First-principles data

When Al6Sc2Y (space group P6/mmm) is calculated with r²SCAN, the colour CIELAB (L*) is 76, the colour CIELAB (a*) is 4, the colour CIELAB (b*) is -3 and the colour CIELAB (C*) is 5.